{"compound": "ordered In0.5Ga0.5Te", "system": "2D sheet", "method": "DFT-PBEsol", "average in-plane Young's modulus of the sheet [N/m]": 49.04}
{"compound": "S2Sn", "system": "2D sheet", "method": "PET-MAD-S 1.6 (machine-learned potential)", "average in-plane Young's modulus of the sheet [N/m]": 67.85}
{"compound": "HfSSe", "system": "2D sheet", "method": "DFT-PBEsol", "average in-plane Young's modulus of the sheet [N/m]": 75.75}
{"compound": "PbSnI4", "system": "sheet", "method": "PET-OMat-S (machine-learned potential)", "average in-plane Young's modulus of the sheet [N/m]": 13.67}
{"compound": "ordered SnS0.5Se0.5", "system": "2D sheet", "method": "DFT-PBE", "average in-plane Young's modulus of the sheet [N/m]": 29.04}
{"compound": "ordered In0.5Ga0.5O", "system": "2D sheet", "method": "DFT-PBEsol", "average in-plane Young's modulus of the sheet [N/m]": 96.68}
{"compound": "GaSSeTl", "system": "2D sheet", "method": "DFT-PBE", "average in-plane Young's modulus of the sheet [N/m]": 49.20}
{"compound": "SeSn", "system": "2D sheet", "method": "DFT-PBEsol", "average in-plane Young's modulus of the sheet [N/m]": 51.43}
{"compound": "BrNSn2", "system": "2D sheet", "method": "DFT-PBEsol", "average in-plane Young's modulus of the sheet [N/m]": 56.18}
{"compound": "Bi2GeTe4", "system": "2D sheet", "method": "DFT-PBE", "average in-plane Young's modulus of the sheet [N/m]": 78.45}
{"compound": "PtSSe", "system": "sheet", "method": "DFT-PBEsol", "average in-plane Young's modulus of the sheet [N/m]": 72.59}
{"compound": "CaI2", "system": "2D sheet", "method": "DFT-PBE", "average in-plane Young's modulus of the sheet [N/m]": 18.32}
{"compound": "NbS4W", "system": "2D sheet", "method": "PET-OMat-S (machine-learned potential)", "average in-plane Young's modulus of the sheet [N/m]": 97.20}
{"compound": "InSbSe2Te", "system": "2D sheet", "method": "DFT-PBEsol", "average in-plane Young's modulus of the sheet [N/m]": 54.78}
{"compound": "O2W", "system": "2D sheet", "method": "PET-OMAD-S (machine-learned potential)", "average in-plane Young's modulus of the sheet [N/m]": 242.3}
{"compound": "S2SnZn", "system": "2D sheet", "method": "DFT (LDA)", "average in-plane Young's modulus of the sheet [N/m]": 61.80}
{"compound": "HfSe2", "system": "2D sheet", "method": "DFT-PBE", "average in-plane Young's modulus of the sheet [N/m]": 66.46}
{"compound": "GeSb2Se4", "system": "2D sheet", "method": "DFT (LDA)", "average in-plane Young's modulus of the sheet [N/m]": 101.5}
{"compound": "Se2Zr", "system": "2D sheet", "method": "DFT-PBEsol", "average in-plane Young's modulus of the sheet [N/m]": 64.25}
{"compound": "GaS", "system": "2D sheet", "method": "DFT (LDA)", "average in-plane Young's modulus of the sheet [N/m]": 86.61}
{"compound": "ILiO4", "system": "2D sheet", "method": "SevenNet-0 (machine-learned potential)", "average in-plane Young's modulus of the sheet [N/m]": 16.64}
{"compound": "MoTe2", "system": "2D sheet", "method": "DFT-PBEsol", "average in-plane Young's modulus of the sheet [N/m]": 86.69}
{"compound": "S2W", "system": "2D sheet", "method": "PET-OMAD-S (machine-learned potential)", "average in-plane Young's modulus of the sheet [N/m]": 134.2}
{"compound": "OZn", "system": "2D sheet", "method": "DFT (LDA)", "average in-plane Young's modulus of the sheet [N/m]": 60.14}
{"compound": "I2Mg", "system": "2D sheet", "method": "SevenNet-l3i5 (machine-learned potential)", "average in-plane Young's modulus of the sheet [N/m]": 23.29}
{"compound": "MoSe2", "system": "2D sheet", "method": "DFT-PBE", "average in-plane Young's modulus of the sheet [N/m]": 103.6}
{"compound": "InTe", "system": "sheet", "method": "PET-MAD-S 1.6 (machine-learned potential)", "average in-plane Young's modulus of the sheet [N/m]": 41.69}
{"compound": "Te2W", "system": "2D sheet", "method": "MACE-MPA-0 (machine-learned potential)", "average in-plane Young's modulus of the sheet [N/m]": 98.34}
{"compound": "AlBN2", "system": "sheet", "method": "DFT-PBE", "average in-plane Young's modulus of the sheet [N/m]": 148.7}
{"compound": "BiSbSe4Sn", "system": "2D sheet", "method": "DFT-PBE", "average in-plane Young's modulus of the sheet [N/m]": 80.78}
{"compound": "BSb", "system": "2D sheet", "method": "WC", "average in-plane Young's modulus of the sheet [N/m]": 89.35}
{"compound": "SSeW", "system": "2D sheet", "method": "GFN1-xTB (tight binding)", "average in-plane Young's modulus of the sheet [N/m]": 110.5}